{"formula": "orthorhombic RhIr3O8", "sg": "Cmmm", "xc": "DFT (PBE)", "electronic DOS in a window of about ±0.4 eV centered on the Fermi energy [states/eV per atom]": 0.492}
{"formula": "rhombohedral Hf3Au4", "sg": "R-3", "case": "constrained to the Th3Au4 lattice", "xc": "DFT (r2SCAN)", "remark": "doubtful: a control may not isolate what it is meant to, or may not be quite as described", "electronic DOS in a window of about ±0.4 eV centered on the Fermi energy [states/eV per atom]": 0.754}
{"formula": "monoclinic VMo3Te2S6", "sg": "Pm", "case": "uniaxial strain ε = +0.8% along [100]", "xc": "r2SCAN+D3(BJ)", "electronic DOS in a window of about ±0.4 eV centered on the Fermi energy [states/eV per atom]": 0.348, "E_strained − E_unstrained [meV/atom]": 0.633, "uniaxial stress (tension positive) [GPa]": 1.287}
{"formula": "Nb4InC3", "sg": "P63/mmc", "xc": "DFT (r2SCAN)", "electronic DOS in a window of about ±0.4 eV centered on the Fermi energy [states/eV per atom]": 0.272}